First-principles data

According to r2SCAN meta-GGA, Cd2Hg2Zn3Te7 (R3m, no. 160) has an atomic volume of 32 A^3/atom.
At the r²SCAN+D3(BJ) level, tin sesquioxide (C2/m, no. 12) ((001) in-plane biaxial strain of +2%) shows an atomic volume of 16 A^3/atom.
According to r2SCAN meta-GGA, MgCd2ZnTe4 (R3m) has an atomic volume of 33 A^3/atom.
According to r²SCAN+rVV10, Ni4AuGa3 (P4/mmm) has an atomic volume of 12 A^3/atom.